crystal	space group	system	theory	remark	result	experiment
monoclinic Ga$_3$B$_3$NAs$_5$	#3	Se at the As position (SeAs) (site 1 of 3), 1 in 10	DFT (r2SCAN)	-	calculated occupied-unoccupied gap 0.000 eV	-
monoclinic Sb$_2$S$_2$Se	#12	neutral missing S atom (VS) (2-fold site), 30-atom cell, from the pure elements	rev-vdW-DF2	doubtful: it includes the strain energy of another functional's geometry	formation energy E$_f$ 1.57 eV	-
Ag2MnSnS4	I-4	-	PBEsol+U	-	calculated max. energy gap near E$_F$ 0.719 eV; calculated occupied-unoccupied gap 0.719 eV	Ag2MnSnS4 (monoclinic): band gap 2.0 eV
cubic MoCr (110)	#227	8.5 Å film	WC	doubtful: it includes the strain energy of another functional's geometry	surface energy 3.30 J m⁻²	-